DFT results

1. As DB with one Al, one Ga and one In back bond near the Al<sub>2</sub>O<sub>3</sub>/As-terminated In<sub>0.5</sub>Ga<sub>0.5</sub>As(001) interface, 1.0 Å into the In0.5Ga0.5As from interface 2, the lower As-terminated (001) face of In0.5Ga0.5As against Al2O3, total charge -1, reaction: As-H → bare As + H in a nearby bond: HISS (remark: one path at one site in one model; the bonds that change differ from those named; not checked against measurements) energy of the initial state relative to the neutral passivated site alone and an electron at the conduction edge of In0.5Ga0.5As 0.35 eV, energy of the transition state relative to the neutral passivated site alone and an electron at the conduction edge of In0.5Ga0.5As 1.31 eV, energy of the final state relative to the neutral passivated site alone and an electron at the conduction edge of In0.5Ga0.5As 0.43 eV